Calculated properties

## OH-terminated amorphous SiO2 (4.1 OH nm⁻²), reaction O-H* + Cu(hfac)2 → O-Cu(hfac)* + Hhfac (Cu(hfac)2 = bis(hexafluoroacetylacetonato)copper), surface cell area 2.90 nm², p = 10 Pa
transition-state theory on ωB97M-V//r2SCAN+rVV10 results
remark: r2SCAN+rVV10 missed its lab check on sticking probabilities; one patch of a glass that a learned potential made; the slab has a lower form
lg(r_net / s⁻¹) per site, competing pathways excluded, T = 150 °C: 0.2
lg(r_net / s⁻¹) per site, competing pathways excluded, T = 250 °C: 1.1
lg(r_net / s⁻¹) per site, competing pathways excluded, T = 350 °C: 0.5
lg(r_net / s⁻¹) per site, competing pathways excluded, T = 450 °C: 0.0

## clean (110) facet of W, reaction [C4H9S]* + Si(OH)(OtBu)3 → OH* + [C4H9S]Si(OtBu)3 (Si(OH)(OtBu)3 = tris(tert-butoxy)(hydroxy)silane) at a full inhibitor layer of butanethiol (bound by BuSH → C4H9S* + ½ H2; 6.1 per nm²), surface cell area 1.48 nm²
optB88-vdW//r2SCAN+rVV10 results
remark: not checked against measurements; a surface atom is drawn up, over an unknown barrier; an inhibitor lifts off the surface, over an unknown barrier; from a constrained structure, not a true saddle
transition-state energy referenced to the reactants at infinite separation: 10.98 eV
reaction barrier from the adsorbed state: 11.85 eV

## Ru(0001), with a quarter layer of O in hcp hollows (2×2), tricarbonyl(2,3-dimethylbutadiene)ruthenium adsorbed, 1.01 nm² cell
r2SCAN+rVV10 results
shortest Ru–Ru distance between the molecule and the surface: 2.72 Å

## β-Si3N4(0001) with Cl and NH coverages of 6.0 and 6.0 nm⁻², tetrakis(ethylmethylamido)hafnium adsorbed, surface cell area 1.50 nm², p = 10 Pa
transition-state theory on HSE06-D3(BJ)//r2SCAN+rVV10 results
remark: not checked against measurements
log10 of the equilibrium fractional coverage by the intact molecule at 250 °C, ignoring reactions: -8.1

## bare TiN(100), reaction MoO2Cl2 → MoO2Cl2* (between the inhibitors) at a full inhibitor layer of p-toluidine (bound by toluidine → C7H8N* + ½ H2; 5.6 per nm²), less one molecule per cell,, 1.78 nm² cell
r2SCAN+rVV10 results
remark: not checked against measurements; the top may be a constrained point on the way into the layer
transition-state energy referenced to the reactants at infinite separation: 0.84 eV
reaction barrier from the adsorbed state: 1.42 eV

## amorphous HfO2 with 6.7 OH per nm², reaction O-H* + Hf(NMe2)4 → O-Hf(NMe2)3* + HNMe2 (Hf(NMe2)4 = tetrakis(dimethylamido)hafnium) at a full inhibitor layer of HCOOH (bound by HCOOH + OH* → CHO2* + H2O; 6.7 per nm²), less one molecule per cell,, 1.19 nm² cell, gas at 10 Pa
transition-state theory on r2SCAN+rVV10 results
remark: not checked against measurements; a lower path may exist; an unconfirmed saddle; one patch of a glass that a learned potential made; other bonds change too; the inhibitors move aside, over an unknown barrier; with estimated vibrations
lg(r_net / s⁻¹) per site, competing pathways excluded, T = 150 °C: 4.1
lg(r_net / s⁻¹) per site, competing pathways excluded, T = 250 °C: 3.1
lg(r_net / s⁻¹) per site, competing pathways excluded, T = 350 °C: 1.6

## clean (110) facet of Cu, reaction MoCl5 → MoCl4* + Cl* at a full inhibitor layer of butanethiol (bound by BuSH → C4H9S* + ½ H2; 5.6 per nm²), less one molecule per cell,, surface cell area 1.08 nm², p = 10 Pa
transition-state theory on rev-vdW-DF2//r2SCAN+rVV10 results
remark: not checked against measurements; from a constrained structure, not a true saddle; the adsorbed precursor is ionized, so this holds only at about one per cell; the inhibitors move aside, over an unknown barrier; the top may be a constrained point on the way into the layer; with estimated vibrations
lg(r_net / s⁻¹) per site, competing pathways excluded, T = 250 °C: 4.1
lg(r_net / s⁻¹) per site, competing pathways excluded, T = 400 °C: 2.7
lg(r_net / s⁻¹) per site, competing pathways excluded, T = 550 °C: -0.2